First-principles data

1. Cl on the Rh site at the coincidence interface between RhAl(110) and O-terminated α-quartz SiO2(0001), one solute atom per 1.25 nm², matched at 10:6 surface cells, rotated by 0°, SiO2 strained by 0.9% and -1.1%: RPBE (remark: not checked against measurements; an idealized interface, with no sites tried inside the SiO2; the partner has distorted; the solute relaxes over 1 Å off that site) minimum segregation energy over all sites, relative to a substitutional site in bulk RhAl (negative if bound) -5.45 eV
2. S substituting for Rh at the Σ3 (111)[1-10] symmetric tilt grain boundary in RhAl with the CsCl structure, substitutional at the most compressed Rh site, one solute per 0.61 nm²: r2SCAN meta-GGA (remark: not checked against measurements; the solute relaxes over 1 Å off that site) ΔE_seg from a substitutional site in bulk RhAl (negative = attractive) -1.87 eV